Calculated properties

We ran RPBE//rev-vdW-DF2 on the reaction Mo((CH3)3CN)2(N(CH3)2)2* → Mo((CH3)3CN)(N(CH3)2)2* + (CH3)3CN* on Si-terminated tetragonal MoSi2(112) precovered with 4.8 Cl per nm² (cell cross-section 1.65 nm^2) (remark: the surface itself rearranges; the layer rearranges into a higher form than its reference, and a lower one may exist; only an estimate, as no saddle converged; the reactant is unbound in this method, so this means little) and found that its energy barrier for the surface reaction from the adsorbed initial state is 3.36 eV.
We ran HSE06 hybrid DFT on a C vacancy with added H near the interface of nitrided SiO2 on the polar faces of 4H-SiC (nitrided SiO2/4H-SiC interface 1 (Si face, (0001)), 3.8 Å into the 4H-SiC) (remark: one site in one model) and found that its total spin moment in charge state +2 is 1 μ_B, its minimum bond length at the H atom (H–Si bond), charge state +2 is 1.560 angstrom, its intrinsic atomic orbital charge, H atom, q = +2 is -0.17 e and its largest atomic Hirshfeld spin population, on Si, charge state +2 is 0.22 μ_B.
When hydrogen interstitial at the Lomer edge dislocation in C (Fd-3m) (Burgers vector 1/2⟨110⟩, line along ⟨110⟩, glide plane (001), core structure: 5/7 ring, one defect per 10.1 Å of line) is calculated with r2SCAN meta-GGA (remark: not checked against measurements; the crystal between the cell's cores is strongly sheared), the charge transition level ε(+1/0) at the dislocation core, relative to the bulk VBM is 0.27 eV, the charge transition level ε(0/-1) at the dislocation core, relative to the bulk VBM is 2.51 eV, the charge transition level ε(+1/0) in the bulk, relative to the VBM is 1.00 eV and the charge transition level ε(0/-1) in the bulk, relative to the VBM is 3.39 eV.
When an O atom (bonded to 4 In; 3.72 Å from the defect) at an O vacancy (charge +2; the missing O was bonded to 3 In and 1 Zn; nearest metals Zn at 2.0 Å, In at 2.4 Å, In at 2.5 Å, In at 2.6 Å and In at 3.3 Å) in amorphous In-Zn oxide (In:Zn = 2:1) is calculated with HSE06 on r2SCAN geometries (remark: such values missed their lab check; a learned potential made the glass), the ¹⁷O quadrupolar coupling constant C_Q is -3.45 MHz.
When the reaction Sc(Me-amd)Cp2* → Sc(CH3NC(CH3)NCH2)Cp2* + H* on Al/Sc-terminated Al3Sc(111) precovered with 10.3 Sc per nm² (2.03 nm² cell, Me-amd: N,N'-dimethylacetamidinate) is calculated with rev-vdW-DF2 (remark: further bonds break past the saddle), the C-H bond length in the transition state (breaking bond) is 1.52 angstrom, the transition-state imaginary-mode wavenumber with immobile slab atoms, sign dropped is 804 cm⁻¹ and the ZPE correction to the forward barrier is -0.10 eV.
When an antimony substitutional on hafnium (SbHf) in Hf1 O4 Zr1 (Pc) (total magnetic moment 0 μB for q = +1 and 1 μB for q = 0) is calculated with HSE06 hybrid DFT (remark: one charge is never the lowest (negative U)), the (+/0) thermodynamic transition level above the valence band edge is 3.59 eV and the (+/0) thermodynamic transition level below the conduction band edge is 2.03 eV.
When gaseous Mo(NH2NH)CpCl2 is calculated with PBE0-D3(BJ)//ωB97X-D3(BJ), the relative energy of the singlet (triplet taken as zero) is 24.5 kJ mol⁻¹.
When an unsupported (111) nanosheet comprising 5 cationic layers of orthorhombic Pbcn-ZrO2 (indices for (a, b, c) = (5.0, 5.6, 5.2) Å, substitutional NH on O sites, 2 per 48 Å² on each side) is calculated with one-shot HSE06 on r2SCAN+rVV10 orbitals and geometries (remark: not checked against measurements; the Pbcn crystal isn't quite a minimum; the bare film is only metastable; it may have no barrier to the lower form; only metastable), the substitution energy relative to the clean slab, per O replaced by NH, with NH3 as reactant and H2O as by-product (negative if exothermic) is 1.183 eV.
We ran HSE06 on r2SCAN+rVV10 geometries on centrosymmetric orthorhombic (Pbcn) HfO2 with Si dopants on 6.25% and Sn dopants on 6.25% of the metal sites (zero external stress, random alloy modelled by one Hf28Si2Sn2O64 SQS) (remark: not checked against measurements) and found that its calculated band-gap energy (counting any defect levels) is 5.87 eV.
We ran r2SCAN+rVV10 on the band of the O-H stretch of hydrogen-bonded OH bonded to Si (one mode per cell) at the reacting site after the step O-Ru(C5H5)* + H2O + H2O → O-Ru(OH)* + CpH + H2O (earlier: RuCp2 binds at O-H and loses Cp as CpH) on SiO2(101) (α-cristobalite, 4.9 single silanols/nm²) (supercell cross-section 1.6 nm²) (remark: not checked against measurements; the product may have lower forms) and found that its surface-normal component of the infrared intensity per cell is 130 km/mol.
We ran r2SCAN+rVV10 on S substituting for Si at the coincidence interface of tetragonal MoSi2(110) with bilayer graphene (solute on the most compressed Si site, 0.71 nm² per solute atom, 4:13 surface-cell match, 13.9° rotation, graphene strain 2.1% and 1.8%) (remark: not checked against measurements; an idealized interface, with no sites tried inside the graphene) and found that its bulk-to-segregation-site energy difference for the solute, substitutional in bulk MoSi2 as reference (negative = exothermic segregation) is -0.43 eV.
We ran r2SCAN+rVV10 on the reaction Ga-N-H* + BCl3 → Ga-N-BCl2* + HCl (next cycle's ligand exchange; following N-H* + GaMe3 → N-GaMe2* + CH4 and then N-GaMe2* + NH3 → N-GaMe(NH2)* + CH4 and then N-GaMe(NH2)* + NH3 → N-Ga(NH2)2* + CH4; the grafted Ga is bonded to one N and one NH2 of the surface) on β-phase Si3N4(0001) at coverages of 6.0 NH2 nm⁻² and 6.0 NH nm⁻² (slab area 1.50 nm² per cell) (remark: so low a frequency is only rough) and found that its transition-state ν_imag (lower bound) is 154 cm⁻¹.
When an ordered monolayer of the amine C10H6F17N (R-NH2 → RNH2*, R = 1H,1H,2H,2H-perfluorodecyl) on bare CoSi2(111), ending in a Si-Co-Si trilayer (Γ = 3.28 molecules nm⁻², 2/cell) is calculated with BEEF-vdW on rev-vdW-DF2 geometries (remark: this kind of calculation missed its lab check; such changes were mostly too negative), the work function shift ΔΦ on coating is -1.83 eV.
When an F atom (bonded to B) of intact adsorbed BF3 on amorphous HfO2 with a surface fluorine density of 6.7 nm⁻² (adsorbate coverage of 0.84 per nm²) is calculated with r2SCAN on r2SCAN+rVV10 geometries (remark: one small patch, and a learned potential made the glass; the surface is metastable, as it has a lower form), the F Bader charge (ground state) is -0.83 e, the Q_Bader of F (final state, incl. core-hole charge) is 0.01 e and the number of electrons gained by the adsorbate on core-hole formation from Bader analysis, which overestimates the charge transfer is 0.14.
When the reaction Zr* + 4 F* + 4 CH3COOH(g) → Zr vacancy + Zr(CH3COO)4(g) + 4 HF(g) at a top Zr atom (originally bonded to 6 F) on β-ZrF4 (100) surface (1.54 nm^2 surface supercell) is calculated with ωB97M-V//r2SCAN+rVV10 (remark: r2SCAN+rVV10 missed its lab check on which materials etch), the overall reaction energy per removed atom is 3.82 eV.
When gaseous Co(CH3CH(CH3)O)(acac) (acac: acetylacetonate) is calculated with ωB97M-V//ωB97X-D3(BJ), the GS spin multiplicity is 4.
When the etch step Cl(g) → Cl (on its neighbour Si), with none of the surface's bonds parted (the first reaction of Cl• near the Si-Si back bond of (*Si)2SiF2; once the site has reacted with 1 F2) on (2×1) Si(100) with F on every dimer atom, one each (1.18 nm^2 surface supercell) is calculated with RPBE//r2SCAN+rVV10 (remark: r2SCAN+rVV10 missed its lab check on barriers; a barrierless path may exist; a lower path may exist; another bond may react more easily; its electronic state is in doubt; semilocal DFT tends to lower or remove radicals' barriers; the etchant has already bound at the start; the path was followed in a higher electronic state; the saddle may be that of another motion), the activation energy referenced to the starting configuration of the path is 0.08 eV.
When a pair made of a lithium substitutional on zinc and a fluorine substitutional on oxygen (LiZn–FO) in Ga1 In1 O4 Zn1 (P2/m) (cation-ordered model, O sublattice site surrounded by 3 In + 1 Zn at 2.12 Å on average, spin moment 1 μB at charge +1 and 0 μB at charge 0, higher-energy local minimum at charge +1) is calculated with HISS (remark: such values missed their lab check), the vertical luminescence energy for conduction-band electron capture, initial defect charge +1 is 1.90 eV and the vertical valence-band-to-defect transition energy, initial charge +1 is 2.15 eV.
We ran optB86b-vdW on a bilayer of GaSe-type GaInSe2 (Se-Ga-In-Se from the bottom) in AbbA CbbC stacking (site letters run upward through the stack, cations lowercase and anions uppercase) (remark: not checked against measurements; sensitive to the choice of valence shells) and found that its E − E(AbbA BaaB) is -4.49 meV per unit cell and its van der Waals gap (distance between facing atomic planes) is 3.075 angstrom.
When the splitting of surface-bound HCOOH into surface-bound HCOO and H on the iridium (111) surface already carrying 1.2 ethylcyclopentadienyl ligands per square nanometer (cell cross-section 1.61 nm^2) is calculated with RPBE//rev-vdW-DF2 (remark: any barrier to entering the layer is left out), the transition-state energy referenced to the vapour-phase reactant is 0.37 eV.
We ran HSE06 hybrid DFT on the cobalt interstitial (Co_i) in corundum (Al2O3) (charge +2, spin 3/2, about Ci symmetry, nucleus: Co with 6 O at 1.98 to 1.99 Å and 2 Al at 2.25 Å, part of the defect and with the most spin) (remark: not checked against measurements; the sign means little, as η is near 1) and found that its ⁵⁹Co NQCC is 142 MHz and its electric field gradient asymmetry parameter is 0.94.
When a shorted capacitor of polar (Pca21) Hf0.5Zr0.5O2 (001) between W(110) electrodes (8 cation planes thick, ordered alloy, bcc W strained to fit the film, abrupt single-domain model, polarization counted from cubic fluorite, with Ti in place of all the outermost cations at its top interface, at the bottom electrode) is calculated with PBEsol on r2SCAN+rVV10 geometries (remark: the same calculation in r2SCAN+rVV10 missed its lab check; includes any change in the interface's bonding), the electron barrier change ΔΦ_n upon polarization switching (away from the electrode minus toward it) is -0.43 eV.
We ran harmonic transition-state theory on RPBE//rev-vdW-DF2 on the reaction Al(CH3)2Cl* → Al(CH3)Cl* + CH3* on Al/Ni-terminated NiAl(110) precovered with 2.4 dmap per nm² (1.64 nm² cell, dmap: 1-dimethylamino-2-propoxide) (remark: the layer has a lower arrangement that the search missed; the barrier may be too high, as the path starts above the reactants' lowest state; the layer rearranges into a higher form than its reference, and a lower one may exist; any barrier to entering the layer is left out; may be too fast, as any rise to the separated fragments isn't counted) and found that its log10 of the probability of reaction per impinging gas molecule at 300 °C, provided the layer does not block it is -12.2.
When a free-standing (10-10) film of 6 cation layers cut from wurtzite (P63mc) GaN (2×1 cell, bare, doped with 1 In for Ga per 33 Å² cell, dopants in the second cation layer) is calculated with r2SCAN+rVV10 (remark: not checked against measurements), the average bond-vector distortion on doping, cation layer 1 counted from the dopant side is 0.09 angstrom, the average bond-vector distortion on doping, cation layer 2 counted from the dopant side is 0.11 angstrom, the average bond-vector distortion on doping, cation layer 3 counted from the dopant side is 0.03 angstrom, the average bond-vector distortion on doping, cation layer 4 counted from the dopant side is 0.01 angstrom, the average bond-vector distortion on doping, cation layer 5 counted from the dopant side is 0.00 angstrom and the average bond-vector distortion on doping, cation layer 6 counted from the dopant side is 0.00 angstrom.